DFT results

Formula  Case  Functional  Remark  log10 of the uptake rate ratio of W(110) to Si3N4 at 250 °C  log10 of the uptake rate ratio of W(110) to Si3N4 at 400 °C
bare W(110) versus amorphous Si3N4 with 4.3 NH2 and 4.3 NH per nm²  initial uptake of MoCl5 after the inhibitor bis(dimethylamino)dimethylsilane (100 Pa; a full layer wherever it stays), at 10 Pa precursor  transition-state theory on rev-vdW-DF2//r²SCAN+rVV10 (no better than guessing on published processes)  this method missed its lab check on sticking probabilities; first steps on ideal surfaces, not a film's selectivity; one patch of a glass that a learned potential made; the slab has a lower form; this approach missed its lab check on selectivity; uptake on Si3N4 may be too high; uptake on W(110) may be too high  0.0  0.5